Computed values

compound; space group; system; functional; remark; me* [m_0]
C4H8N2O4; C2/m, monoclinic; [100], [010] shear strain component = +1.2%; GLLB-SC; doubtful; 2.25
C6H6F8O6; C2/c, monoclinic; at 4 GPa; rVV10; doubtful; 3.17
TiPdPb; F-43m; -; PBEsol; -; 0.85
BeZn2Se2Te; P3m1, trigonal; ε_biax = +2.25% in the (10-10) plane, all other strains zero; TM; -; 0.14